DFT results

V_O near the Al2O3/GaAs(001) interface (As-terminated GaAs), 5.9 Å deep in a-Al2O3 from interface 1 (top As-terminated (001) surface of GaAs), 3-fold Al-coordinated site by HISS (remark: one site in one model; shallow levels aren't counted) → stable charge across the gap of GaAs 0.00 e